DFT results

* triclinic Ga₂InAlS₄Se₂ [P1, No. 1]: PBEsol (remark: doubtful: it relaxed to a cell whose proportions differ from the given one's by over 8%) longitudinal sound velocity v_l (polycrystalline) 3.682 km s⁻¹, shear sound speed (polycrystalline) 2.097 km s⁻¹, Debye temperature Θ_D from the average sound velocity 243.0 K
* orthorhombic Zr₄Ti₃HfN₂ [Fmmm, No. 69]: PBEsol longitudinal sound velocity v_l (polycrystalline) 5.941 km s⁻¹, shear sound speed (polycrystalline) 3.266 km s⁻¹, Debye temperature Θ_D from the average sound velocity 426.4 K